HISS gives an O dangling bond with a single Si back neighbor near the interface of an amorphous SiO2 film on monolayer MoS2 (at a depth of 0.5 Å in amorphous SiO2 from interface 1) (remark: one site in one model; a metastable level in HSE06; includes a wider rearrangement of the stack; the same calculation in HSE06 missed its lab check) a (0/-1) charge transition level above the VBM of monolayer MoS2 of 0.86 eV.

HISS predicts that an S vacancy with added H near the interface of h-BN on monolayer MoS2 (1.5 Å from interface 1, on the MoS2 monolayer side) (remark: one site in one model; one charge is only metastable; includes a wider rearrangement of the stack; the same calculation in HSE06 missed its lab check) has a (-1/-2) charge transition level above the VBM of monolayer MoS2 of 2.73 eV.

r²SCAN+rVV10 gives an S vacancy with added 2 F near the interface of amorphous HfO2 on monolayer MoS2 (1.5 Å into the monolayer MoS2 from interface 1) (remark: one site in one model; one charge is only metastable; the defect moves or rebonds away from this site; includes a wider rearrangement of the stack; involves a charge at which the stack's own anions bond to each other; the same calculation in HSE06 missed its lab check) a (+2/0) charge transition level above the VBM of monolayer MoS2 of -0.16 eV.

HISS predicts that substitutional S on the O site near the interface of amorphous Al2O3 on monolayer MoS2 (z = 6.6 Å into a-Al2O3 (z = 0 at interface 1), bonding neighbors: 3 Al) (remark: one site in one model; includes a wider rearrangement of the stack; the same calculation in HSE06 missed its lab check) has a (+2/0) charge transition level above the VBM of monolayer MoS2 of 0.96 eV.